Calculated properties

Calculations on gaseous ZnEt(NMe2) (name: (dimethylamido)(ethyl)zinc) with G0W0@ωB97X-D3(BJ)//ωB97X-D3(BJ) (remark: not checked against measurements) yield an electron binding energy of occupied level 14, numbered downward from the highest with degenerate levels taken together of 16.6 eV, an electron binding energy of occupied level 15, numbered downward from the highest with degenerate levels taken together of 19.7 eV, an electron binding energy of occupied level 16, numbered downward from the highest with degenerate levels taken together of 20.1 eV, an electron binding energy of occupied level 17, numbered downward from the highest with degenerate levels taken together of 22.5 eV, an electron binding energy of occupied level 18, numbered downward from the highest with degenerate levels taken together of 23.7 eV and an electron binding energy of occupied level 19, numbered downward from the highest with degenerate levels taken together of 26.9 eV. Calculations on gaseous Al(iBu)Cl2 (name: dichloro(isobutyl)aluminium) with G0W0@ωB97X-D3(BJ)//ωB97X-D3(BJ) (remark: not checked against measurements) yield an electron binding energy of occupied level 14, numbered downward from the highest with degenerate levels taken together of 19.1 eV, an electron binding energy of occupied level 15, numbered downward from the highest with degenerate levels taken together of 22.1 eV, an electron binding energy of occupied level 16, numbered downward from the highest with degenerate levels taken together of 22.8 eV, an electron binding energy of occupied level 17, numbered downward from the highest with degenerate levels taken together of 24.7 eV, an electron binding energy of occupied level 18, numbered downward from the highest with degenerate levels taken together of 25.2 eV and an electron binding energy of occupied level 19, numbered downward from the highest with degenerate levels taken together of 25.6 eV. Calculations on gaseous AlH2(NEt2) (name: (diethylamido)dihydridoaluminium) with G0W0@ωB97X-D3(BJ)//ωB97X-D3(BJ) (remark: not checked against measurements) yield an electron binding energy of occupied level 14, numbered downward from the highest with degenerate levels taken together of 23.0 eV, an electron binding energy of occupied level 15, numbered downward from the highest with degenerate levels taken together of 24.3 eV and an electron binding energy of occupied level 16, numbered downward from the highest with degenerate levels taken together of 27.4 eV. With G0W0@ωB97X-D3(BJ)//ωB97X-D3(BJ), we obtain for gaseous Zn(allyl)2 (name: bis(allyl)zinc) (remark: not checked against measurements) an electron binding energy of occupied level 14, numbered downward from the highest with degenerate levels taken together of 16.8 eV, an electron binding energy of occupied level 15, numbered downward from the highest with degenerate levels taken together of 18.3 eV, an electron binding energy of occupied level 16, numbered downward from the highest with degenerate levels taken together of 21.4 eV, an electron binding energy of occupied level 17, numbered downward from the highest with degenerate levels taken together of 21.6 eV and an electron binding energy of occupied level 18, numbered downward from the highest with degenerate levels taken together of 24.6 eV.